| crystal | symmetry | case | functional | remark | result |
|---|---|---|---|---|---|
| W | Im3̄m | under [110] uniaxial tensile stress | PBEsol | - | true tensile stress (at 1% tensile strain) 3.94 GPa; true tensile stress (at 2.5% tensile strain) 9.71 GPa; true tensile stress (at 5% tensile strain) 18.5 GPa; true tensile stress (at 7.5% tensile strain) 26.4 GPa; true tensile stress (at 10% tensile strain) 32.5 GPa; true tensile stress (at 12.5% tensile strain) 37.3 GPa |
| O₂Si | P3₁21 | α-quartz phase, tensile loading in the [21̄1̄0] direction, remaining stresses relaxed to zero | RPBE | - | true tensile stress (at 20% tensile strain) 27.4 GPa; true tensile stress (at 22.5% tensile strain) 31.0 GPa; true tensile stress (at 25% tensile strain) 34.4 GPa; true tensile stress (at 27.5% tensile strain) 37.5 GPa; true tensile stress (at 30% tensile strain) 40.1 GPa |
| Al₃Ru₂ | I4/mmm | structure type Os₂Al₃, tensile axis ∥ [001], other σij = 0 | RPBE | - | true tensile stress (at 1% tensile strain) 2.00 GPa; true tensile stress (at 2.5% tensile strain) 4.60 GPa; true tensile stress (at 5% tensile strain) 7.94 GPa; true tensile stress (at 7.5% tensile strain) 10.3 GPa; true tensile stress (at 10% tensile strain) 12.1 GPa; true tensile stress (at 12.5% tensile strain) 13.5 GPa |
| AlN | P6₃mc | hexagonal wurtzite, hydrostatic pressure held at 4 GPa, stretched along [0001], other stresses kept at their hydrostatic values, stress and strain zeroed after pressurization | r2SCAN | - | true tensile stress (at 15% tensile strain) 46.9 GPa; true tensile stress (at 17.5% tensile strain) 47.6 GPa; true tensile stress (at 18.8% tensile strain) 46.6 GPa; true tensile stress (at 20% tensile strain) 44.8 GPa |
| RuAl | Pm-3m | under a constant hydrostatic pressure of 8 GPa, in tension along [111], other stresses relaxed, stress and strain counted from the hydrostatic state | RPBE | - | true tensile stress (at 1% tensile strain) 3.23 GPa; true tensile stress (at 2.5% tensile strain) 7.53 GPa; true tensile stress (at 5% tensile strain) 13.4 GPa; true tensile stress (at 7.5% tensile strain) 17.9 GPa; true tensile stress (at 10% tensile strain) 21.1 GPa; true tensile stress (at 12.5% tensile strain) 23.3 GPa |
| CoSi₂ | Fm3̄m | fluorite-type structure, in uniaxial strain normal to (110), lateral lattice held | PBEsol | - | true tensile stress (at 1.2% tensile strain) 3.64 GPa; true tensile stress (at 3% tensile strain) 8.78 GPa; true tensile stress (at 6% tensile strain) 16.4 GPa; true tensile stress (at 9% tensile strain) 22.5 GPa; true tensile stress (at 12% tensile strain) 26.5 GPa |
| AsGa | F4̄3m | under [100] uniaxial tensile stress | r2SCAN | - | true tensile stress (at 1% tensile strain) 0.88 GPa; true tensile stress (at 2.5% tensile strain) 2.25 GPa; true tensile stress (at 5% tensile strain) 4.56 GPa; true tensile stress (at 7.5% tensile strain) 6.96 GPa; true tensile stress (at 10% tensile strain) 9.32 GPa; true tensile stress (at 12.5% tensile strain) 11.6 GPa |
| N₄Si₃ | P6₃/m | β-Si₃N₄ type, [101̄1] tension, other stress components relaxed | r2SCAN | - | true tensile stress (at 26.2% tensile strain) 62.6 GPa; true tensile stress (at 27.5% tensile strain) 57.9 GPa |
| NiSi | Pnma | isostructural with MnP, axes chosen so that b < a < c, pulled parallel to [110], only the axial stress nonzero | RPBE | not well converged with the k-mesh, so an early peak may not be real | true tensile stress (at 1% tensile strain) 2.51 GPa; true tensile stress (at 2.5% tensile strain) 5.73 GPa; true tensile stress (at 5% tensile strain) 10.2 GPa; true tensile stress (at 6.2% tensile strain) 12.0 GPa; true tensile stress (at 6.9% tensile strain) 12.5 GPa; true tensile stress (at 7.5% tensile strain) 12.8 GPa |
| Al | Fm3̄m | under [210] uniaxial tensile stress | r2SCAN | - | true tensile stress (at 15% tensile strain) 6.93 GPa; true tensile stress (at 17.5% tensile strain) 6.44 GPa |
| In | I4/mmm | body-centred tetragonal structure, in tension along [001], other stresses relaxed | PBEsol | in r2SCAN the structure is unstable, or nearly so, even before it's strained | true tensile stress (at 30% tensile strain) 5.32 GPa; true tensile stress (at 32.5% tensile strain) 5.49 GPa; true tensile stress (at 35% tensile strain) 5.60 GPa; true tensile stress (at 37.5% tensile strain) 5.66 GPa; true tensile stress (at 40% tensile strain) 5.67 GPa; true tensile stress (at 42.5% tensile strain) 5.64 GPa |
| MoSi₂ | I4/mmm | C11b crystal, one-dimensional strain along the normal to (100), laterally clamped | PBEsol | - | true tensile stress (at 1.2% tensile strain) 4.85 GPa; true tensile stress (at 3% tensile strain) 11.5 GPa; true tensile stress (at 6% tensile strain) 21.1 GPa; true tensile stress (at 9% tensile strain) 28.8 GPa; true tensile stress (at 12% tensile strain) 35.0 GPa; true tensile stress (at 15% tensile strain) 39.8 GPa |
| Ir | Fm3̄m | stretched along [111] with all other stress components relaxed to a constant 2 GPa hydrostatic tension, stress and strain in excess of their hydrostatic values | r2SCAN | past the first instability in r2SCAN | true tensile stress (at 22.5% tensile strain) 46.5 GPa |
| Ga₂O₃ | C2/m | monoclinic β-gallia structure with a > c > b and β = 104°, tensile loading in the [010] direction, all other stresses zero | PBEsol | - | true tensile stress (at 1% tensile strain) 2.57 GPa; true tensile stress (at 2.5% tensile strain) 6.12 GPa; true tensile stress (at 5% tensile strain) 11.3 GPa; true tensile stress (at 7.5% tensile strain) 15.6 GPa |
| GaN | P6₃mc | periodically ordered alloy containing 1 Fe_Ga per 8 Ga lattice sites, wurtzite, charge-neutral Ga₇FeN₈ supercell, space group P3m1, uniaxial tension along [0001], other stress components relaxed | PBEsol | - | true tensile stress (at 15% tensile strain) 33.4 GPa; true tensile stress (at 16.2% tensile strain) 32.6 GPa; true tensile stress (at 17.5% tensile strain) 29.5 GPa |
| Rh | Fm3̄m | under [100] uniaxial tensile stress | RPBE | past the first instability in r2SCAN | true tensile stress (at 27.5% tensile strain) 32.0 GPa; true tensile stress (at 30% tensile strain) 32.2 GPa; true tensile stress (at 32.5% tensile strain) 32.1 GPa; true tensile stress (at 35% tensile strain) 31.7 GPa; true tensile stress (at 37.5% tensile strain) 31.0 GPa |
| Si | Fd-3m | under a constant hydrostatic tension of 2 GPa, in tension along [111], other stresses relaxed, stress and strain counted from the hydrostatic state | r2SCAN | - | true tensile stress (at 1% tensile strain) 1.83 GPa; true tensile stress (at 2.5% tensile strain) 4.48 GPa; true tensile stress (at 5% tensile strain) 8.55 GPa; true tensile stress (at 7.5% tensile strain) 12.1 GPa; true tensile stress (at 10% tensile strain) 15.1 GPa; true tensile stress (at 12.5% tensile strain) 17.3 GPa |
| Ru | Fm3̄m | under [100] uniaxial tensile stress | r2SCAN | past the first instability in r2SCAN | true tensile stress (at 7.5% tensile strain) 24.4 GPa; true tensile stress (at 10% tensile strain) 31.3 GPa; true tensile stress (at 12.5% tensile strain) 37.5 GPa; true tensile stress (at 15% tensile strain) 42.6 GPa; true tensile stress (at 17.5% tensile strain) 46.2 GPa; true tensile stress (at 20% tensile strain) 48.4 GPa |
| HfO2 | P21/c | baddeleyite structure, axes a < b < c, β = 100°, in tension along [10-1], other stresses relaxed | PBEsol | - | true tensile stress (at 11.2% tensile strain) 17.5 GPa; true tensile stress (at 11.9% tensile strain) 17.3 GPa; true tensile stress (at 12.5% tensile strain) 16.1 GPa |
| Ta | Im-3m | in uniaxial strain normal to (100), lateral lattice held | RPBE | the structure may change to another form before the highest stress; past the first instability in r2SCAN | true tensile stress (at 51% tensile strain) 32.3 GPa; true tensile stress (at 54% tensile strain) 32.2 GPa; true tensile stress (at 57% tensile strain) 32.1 GPa; true tensile stress (at 60% tensile strain) 31.9 GPa; true tensile stress (at 63% tensile strain) 31.8 GPa; true tensile stress (at 66% tensile strain) 31.7 GPa |
| Si₂W | I4/mmm | C11b structure, uniaxial tension along [001], all other stress components relaxed | RPBE | - | true tensile stress (at 1% tensile strain) 4.66 GPa; true tensile stress (at 2.5% tensile strain) 10.8 GPa; true tensile stress (at 5% tensile strain) 19.1 GPa; true tensile stress (at 7.5% tensile strain) 25.4 GPa |
| Si₂Ti | Fddd | C54 phase, b < a < c, uniaxial tension along [010], all other stress components relaxed | r2SCAN | - | true tensile stress (at 15% tensile strain) 27.4 GPa; true tensile stress (at 17.5% tensile strain) 28.4 GPa; true tensile stress (at 20% tensile strain) 28.5 GPa; true tensile stress (at 22.5% tensile strain) 27.6 GPa |
| C | Fd3̄m | uniaxial tension along [100] superimposed on a constant hydrostatic pressure of 4 GPa, other stress components relaxed, stress and strain relative to the hydrostatic state | r2SCAN | - | true tensile stress (at 15% tensile strain) 140.4 GPa; true tensile stress (at 17.5% tensile strain) 157.5 GPa; true tensile stress (at 20% tensile strain) 172.2 GPa; true tensile stress (at 22.5% tensile strain) 185.2 GPa; true tensile stress (at 25% tensile strain) 196.3 GPa; true tensile stress (at 27.5% tensile strain) 205.3 GPa |
| Cu | Fm-3m | in tension along [111], other stresses relaxed | RPBE | past the first instability in r2SCAN | true tensile stress (at 12.5% tensile strain) 15.6 GPa; true tensile stress (at 15% tensile strain) 17.0 GPa; true tensile stress (at 17.5% tensile strain) 18.0 GPa; true tensile stress (at 20% tensile strain) 18.5 GPa; true tensile stress (at 22.5% tensile strain) 18.7 GPa; true tensile stress (at 25% tensile strain) 18.6 GPa |
| InP | F-43m | under a constant hydrostatic pressure of 4 GPa, in tension along [100], other stresses relaxed, stress and strain counted from the hydrostatic state | r2SCAN | - | true tensile stress (at 1% tensile strain) 0.61 GPa; true tensile stress (at 2.5% tensile strain) 1.58 GPa; true tensile stress (at 5% tensile strain) 3.35 GPa; true tensile stress (at 7.5% tensile strain) 5.30 GPa; true tensile stress (at 10% tensile strain) 7.38 GPa; true tensile stress (at 12.5% tensile strain) 9.58 GPa |
| NTa | Fm3̄m | under [110] uniaxial tensile stress | r2SCAN | in r2SCAN the structure is unstable, or nearly so, even before it's strained | true tensile stress (at 7.5% tensile strain) 8.81 GPa |
| Mo | Im-3m | in uniaxial strain normal to (111), lateral lattice held | PBEsol | past the first instability in r2SCAN | true tensile stress (at 15% tensile strain) 36.4 GPa; true tensile stress (at 18% tensile strain) 39.4 GPa; true tensile stress (at 21% tensile strain) 42.0 GPa; true tensile stress (at 24% tensile strain) 44.0 GPa; true tensile stress (at 27% tensile strain) 45.5 GPa; true tensile stress (at 30% tensile strain) 46.3 GPa |
| BaTiO3 | P4mm | tetragonal perovskite structure, in tension along [110], other stresses relaxed | r2SCAN | in r2SCAN the structure is unstable, or nearly so, even before it's strained | true tensile stress (at 1% tensile strain) 2.67 GPa; true tensile stress (at 2.5% tensile strain) 6.55 GPa; true tensile stress (at 5% tensile strain) 12.5 GPa; true tensile stress (at 7.5% tensile strain) 18.1 GPa; true tensile stress (at 10% tensile strain) 23.0 GPa; true tensile stress (at 12.5% tensile strain) 27.5 GPa |
| LiNbO₃ | R3c | structure type LiNbO₃, tensile axis ∥ [101̄1̄], other σij = 0 | PBEsol | - | true tensile stress (at 1% tensile strain) 1.49 GPa; true tensile stress (at 2.5% tensile strain) 3.45 GPa; true tensile stress (at 5% tensile strain) 5.97 GPa; true tensile stress (at 7.5% tensile strain) 7.42 GPa; true tensile stress (at 8.8% tensile strain) 7.59 GPa; true tensile stress (at 10% tensile strain) 7.46 GPa |
| NbN | Fm-3m | in tension along [111], other stresses relaxed | RPBE | in r2SCAN the structure is unstable, or nearly so, even before it's strained | true tensile stress (at 45% tensile strain) 88.1 GPa; true tensile stress (at 47.5% tensile strain) 89.1 GPa; true tensile stress (at 50% tensile strain) 89.5 GPa; true tensile stress (at 52.5% tensile strain) 89.4 GPa; true tensile stress (at 55% tensile strain) 88.7 GPa; true tensile stress (at 57.5% tensile strain) 87.4 GPa |
| CdTe | F4̄3m | under [111] uniaxial tensile stress | PBEsol | - | true tensile stress (at 20% tensile strain) 6.02 GPa |
| AlNi | Pm3̄m | uniaxial tension along [100] superimposed on a constant hydrostatic pressure of 8 GPa, other stress components relaxed, stress and strain relative to the hydrostatic state | r2SCAN | past the first instability in r2SCAN | true tensile stress (at 40% tensile strain) 38.0 GPa; true tensile stress (at 42.5% tensile strain) 41.3 GPa; true tensile stress (at 45% tensile strain) 44.2 GPa; true tensile stress (at 47.5% tensile strain) 46.6 GPa; true tensile stress (at 50% tensile strain) 48.7 GPa; true tensile stress (at 52.5% tensile strain) 50.5 GPa |